Computed values

hexagonal Ge3Si [#187] by PET-OMAD-S (machine-learned potential) (remark: without LO-TO splitting) → highest zone-center phonon 443 cm⁻¹
orthorhombic NaCaAsO4 [#62], (001) plane strained biaxially by +4.5%, remaining dimensions unchanged by DFT-PBE (remark: without LO-TO splitting) → highest zone-center phonon 803 cm⁻¹